{"formula": "Ti6CoCu", "sg": "I4/mmm", "case": "(100) surface, 6.3 Å film", "xc": "r²SCAN", "surface energy per unit area [J/m2]": 1.95}
{"formula": "(0 1 0) Ir₇Rh₃ surface", "sg": "C2/m", "case": "film 3.8 angstroms in thickness", "xc": "PBEsol", "surface energy per unit area [J/m2]": 3.18}
{"formula": "(1 1 0) anatase-type O₂Zr surface", "sg": "I4₁/amd", "case": "film 4.2 angstroms in thickness", "xc": "MACE-MPA-0 (machine-learned potential)", "surface energy per unit area [J/m2]": 1.56, "experimental value": "O2Zr (monoclinic, P21/c): mean surface energy 1.9 J/m² (surface enthalpy, derived from experimental data)"}
{"formula": "(1 1 0) GaHf₅Mn₄ surface", "sg": "P4/mmm", "case": "film 6.7 angstroms in thickness", "xc": "BLYP", "remark": "doubtful: it includes the strain energy of another functional's geometry", "surface energy per unit area [J/m2]": 1.52}
{"formula": "(0 1 0) P₂Sc₃ surface", "sg": "Pnma", "case": "film 7.5 angstroms in thickness", "xc": "WC", "remark": "doubtful: it includes the strain energy of another functional's geometry", "surface energy per unit area [J/m2]": 1.82}
{"formula": "RuIrO4", "sg": "Cmmm", "case": "(010) surface, 12.6 Å film", "xc": "LDA (VWN)", "remark": "doubtful: it includes the strain energy of another functional's geometry", "surface energy per unit area [J/m2]": 1.76}
{"formula": "Pd5Au", "sg": "C2/m", "case": "(100) surface, 4.5 Å film", "xc": "HSE06", "remark": "doubtful: it includes the strain energy of another functional's geometry", "surface energy per unit area [J/m2]": 1.24}
{"formula": "CaSn2Bi2", "sg": "R-3m", "case": "(0001) surface, 8.9 Å film", "xc": "PBEsol", "surface energy per unit area [J/m2]": 0.35}
{"formula": "ZrTaIr2", "sg": "P4/mmm", "case": "(110) surface, 6.3 Å film", "xc": "HSE12s", "remark": "doubtful: it includes the strain energy of another functional's geometry", "surface energy per unit area [J/m2]": 2.47}
{"formula": "(0 0 1) CN₂Zr₈ surface", "sg": "C2/m", "case": "film 4.9 angstroms in thickness", "xc": "r²SCAN", "surface energy per unit area [J/m2]": 1.63}
{"formula": "(0 1 0) CrF₄Na₂ surface", "sg": "P2₁/c", "case": "film 4.7 angstroms in thickness", "xc": "r²SCAN", "surface energy per unit area [J/m2]": 0.34}
{"formula": "HfCoSi", "sg": "Pnma", "case": "(001) surface, 14.0 Å film", "xc": "HSE06", "remark": "doubtful: it includes the strain energy of another functional's geometry", "surface energy per unit area [J/m2]": 2.92}